DFT results

Q: What does HSE06 + SOC give for Ba6AsP3 (space group R3)?
A: The σ/τ (undoped, 900 K) is 0.0019 ×10¹⁸ per Ω m s.